DFT results

(11-20)-oriented CsAcS2 surface in R3m, No. 160, 6.6 Å film by DFT (PBEsol) -> ionization potential (IP) 3.87 eV
copper trifluoride (CuF3), neutral F monovacancy in a sheet, 32-atom cell by r²SCAN+D3(BJ)-ATM (remark: doubtful) -> ionization potential (IP) 9.12 eV
(10-10)-oriented 2H-silver aluminium oxide surface, 10.0 Å film by HSE06 hybrid DFT -> ionization potential (IP) 5.87 eV
CaFAt, Sb incorporated on the Ca sublattice in a sheet, 1 in 8 by HSE06 hybrid DFT (remark: doubtful) -> ionization potential (IP) 5.31 eV
(001)-oriented Ba2PbF6 surface in Immm, No. 71, 6.4 Å film by r2SCAN meta-GGA -> ionization potential (IP) 5.38 eV
tricalcium dinitride (Ca3N2) in C2/m, No. 12, (100) surface plane, 12.1 Å film by HSE06 hybrid DFT -> ionization potential (IP) 2.91 eV
ZrSnS4 in Pmn21, No. 31, 2D form, 2 layers by r²SCAN+SOC -> ionization potential (IP) 6.86 eV
(010)-oriented ordered Hg0.6Zn0.4Se0.2Te0.8 surface in Imm2, No. 44, 4.4 Å film by r2SCAN meta-GGA -> ionization potential (IP) 5.18 eV